amorphous InGaZnO₄ quenched at 3 K/ps, O atom (bonded to 1 In and 3 Zn; 2.96 Å from the defect) at an O vacancy (charge 0; the missing O was bonded to 3 In; nearest metals In at 1.9 Å, In at 2.0 Å, In at 2.1 Å, Zn at 2.9 Å and Ga at 3.4 Å) by LAK on r2SCAN geometries (remark: such values missed their lab check; a learned potential made the glass) => ¹⁷O C_Q -2.50 MHz